Calculated properties

| compound | case | method | remark | stable charge with the Fermi level at the VBM of amorphous InGaZn4O7 [e] | stable charge with the Fermi level at the CBM of amorphous InGaZn4O7 [e] |
|---|---|---|---|---|---|
| near-interfacial O_i defect in an a-Al2O3/a-InGaZn4O7 stack | 7.0 Å into the amorphous InGaZn4O7 from interface 2, bonded to 1 In + 3 Zn at charge +2, bonded to 1 Ga + 2 In + 1 Zn at charge -2 | HISS | one site in one model; shallow levels aren't counted; the defect moves or rebonds away from this site | 2 | -2 |